DFT results

[r²SCAN + T-matrix and Boltzmann transport] β-Si3N4, antimony atom occupying a silicon lattice site, charge state -1, off-site Sb (interstitial–vacancy-like), free-carrier scattering neglected, defect concentration 1×10²⁰ cm⁻³, directionally averaged (remark: this method missed its lab check on dopants that give free carriers; the defect's scattering is probably a little low; this method makes the pure crystal's conductivity far too high): added thermal resistivity at 300 K = 11 m K/kW